Calculated properties

Task: estimate the PET-OMAD-S (machine-learned potential) result for trigonal In$_{4}$Ga$_{2}$P$_{3}$As$_{3}$ (space group P3m1, no. 156).
Answer: bulk modulus B 61 GPa

Q: What does SevenNet-0 (machine-learned potential) give for cubic La$_{2}$Au (space group Fm-3m, no. 225)?
A: The bulk modulus B is 45 GPa.